DFT results

r²SCAN+D3(BJ)-ATM predicts that Mo₃NbS₄Se₄ (Pmm2) has a density of states within about 0.4 eV of the Fermi level of 0.323 states/eV per atom.
rMS-RPBEl predicts that Br at the F position (BrF) in CuRbFCl₂ (I4/mcm) (1 out of 6) has a density of states within about 0.4 eV of the Fermi level of 0.201 states/eV per atom.